Computed values

Formula & Space group & Theory & Hole mass (harmonic mean over directions) [m_e] \\
\hline
Li$_{10}$SnP$_2$S$_{12}$ & P4$_2$mc & DFT (PBEsol) & 2.144 \\